Calculated properties

C [Fd-3m, cubic], ordered alloy with Sn on 1 of 16 C sites, neutral C15Sn cell of symmetry F-43m, in tension along [111], other stresses relaxed | RPBE (remark: not checked against measurements; earlier instabilities weren't tested) | ideal strength in tension (first peak of the true stress vs. strain curve) 14.5 GPa | engineering tensile strain at peak stress 5.0 %
Si substituting for Mo at the Σ9 (114)[1-10] symmetric tilt grain boundary in bcc Mo, one Si atom per 0.21 nm² of boundary, pulled along its normal at 0 K with the lateral lattice held, 36-site bicrystal 4.5 Å across at its narrowest with boundaries 14 Å apart | RPBE (remark: not checked against measurements; usually a few % past an instability) | ideal strength in tension, taken as the highest normal stress 23.6 GPa
cubic TiN [Fm-3m, cubic], in tension along [110], other stresses relaxed | r2SCAN (remark: this method missed its lab check; in r2SCAN an instability sets in before the peak) | ideal strength in tension (first peak of the true stress vs. strain curve) 55.6 GPa | normalised ideal strength σid/E 0.115
Σ7 (321)[-111] symmetric tilt grain boundary in fcc Au, pulled along its normal at 0 K with the lateral lattice held, 44-site bicrystal 5.1 Å across at its narrowest with boundaries 12 Å apart, 450 eV cutoff | r2SCAN (remark: not checked against measurements; usually a few % past an instability) | ideal strength in tension, taken as the highest normal stress 10.3 GPa